N on C's site near the interface of nitrided SiO2 on the polar faces of 4H-SiC, interface 1, nitrided SiO2 against the Si face ((0001)) of 4H-SiC, 6.4 Å into the 4H-SiC | TASK (remark: one site in one model; shallow levels aren't counted) | energetically favored charge state across the whole 4H-SiC bandgap 1 e